Calculated properties

| compound | case | theory | remark | removal energy at the easiest site found, with any ligands taken from the surface [eV] |
|---|---|---|---|---|
| anatase TiO2(101), initially without adsorbates, modified by swapping 7.8 O per square nanometre for 2 Cl apiece | removal of one surface atom as TiCl4(g), simulation cell with a 1.16 nm² cross-section parallel to the surface | rev-vdW-DF2//r2SCAN+rVV10 | not checked against measurements; a rebuilt layer, which a real surface needn't reach; an upper bound | 2.36 |
| AlN(10-10), with one OH on each top Al and one H on each top N, after adsorbing 2.2 HCl per nm² | removal of one surface atom as NH3(g), simulation cell with a 0.93 nm² cross-section parallel to the surface | HSE06//r2SCAN+rVV10 | not checked against measurements; a rebuilt layer, which a real surface needn't reach; an upper bound; the starting surface has a lower form | 1.90 |
| bare Si(100) with tilted surface dimers in a p(2×2) arrangement | removal of one surface atom as Si(g), simulation cell with a 1.18 nm² cross-section parallel to the surface | rev-vdW-DF2//r2SCAN+rVV10 | not checked against measurements; an upper bound | 5.83 |
| (101) surface of α-cristobalite SiO2 with 4.9 single silanols per nm², after replacing 3.7 OH per nm² with F | removal of one surface atom as SiF4(g), simulation cell with a 1.63 nm² cross-section parallel to the surface | rev-vdW-DF2//r2SCAN+rVV10 | not checked against measurements; an upper bound | 11.00 |
| aminated m-HfO2(001) (initially 3.8 μ-NH2 nm⁻² and 3.8 μ-OH nm⁻²) at an adsorbed HCl coverage of 7.6 nm⁻² | removal of one surface atom as HfCl4(g), simulation cell with a 1.05 nm² cross-section parallel to the surface | RPBE//r2SCAN+rVV10 | not checked against measurements; a rebuilt layer, which a real surface needn't reach; an upper bound; the starting surface has a lower form | 0.43 |
| silver (111) surface, bare before adsorption, with 6.9 × 10¹⁴ Cl atoms/cm² adsorbed | removal of one surface atom as AgCl(g), simulation cell with a 0.86 nm² cross-section parallel to the surface | RPBE//r2SCAN+rVV10 | not checked against measurements; an upper bound | 0.81 |
| copper (111) surface, bare before adsorption, with 4.6 × 10¹⁴ Br atoms/cm² adsorbed | removal of one surface atom as CuBr2(g), simulation cell with a 0.66 nm² cross-section parallel to the surface | rev-vdW-DF2//r2SCAN+rVV10 | not checked against measurements; an upper bound | 4.53 |
| Si0.5Ge0.5(100)-(2×1), with one Cl on each dimer atom, after replacing 6.5 Cl per nm² by F | removal of one surface atom as GeF4(g), 1.23 nm² cell | RPBE//r2SCAN+rVV10 | not checked against measurements; a rebuilt layer, which a real surface needn't reach; an upper bound; one random arrangement of the alloy | 5.18 |